First-principles data

| compound | symmetry | case | theory | result | measured |
|---|---|---|---|---|---|
| monoclinic Ag5NiSn2 | Pm | - | r²SCAN | volume 17.7 Å³ per atom | - |
| alpha-WSi2 | - | -3% strain along [100], no Poisson relaxation | GGA-PBEsol | theoretical energy band gap 0.00 eV | WSi2 (hexagonal, P6222): band gap = 0.4 eV (film, from temperature dependence of resistivity, resistivity versus temperature) |